{"formula": "hexagonal Hf4GeC2Bi", "sg": "#187", "case": "(11-20) surface plane, 6.7-Å-thick slab", "xc": "HISS", "density of states within about 0.2 eV of the Fermi energy [states/eV per atom]": 0.321}
{"formula": "orthorhombic Sc5Rh6Ga", "sg": "#71", "xc": "DFT-PBEsol", "density of states within about 0.4 eV of the Fermi energy [states/eV per atom]": 0.336}
{"formula": "monoclinic TiNb2C2", "sg": "#15", "case": "(110) surface plane, 17.8-Å-thick slab", "xc": "DFT-HSE06", "calculated E_g [eV]": 0.00}
{"formula": "rhombohedral ScInSe2", "sg": "#166", "case": "(11-20) surface plane, 5.8-Å-thick slab", "xc": "DFT-r2SCAN", "calculated E_g [eV]": 0.54}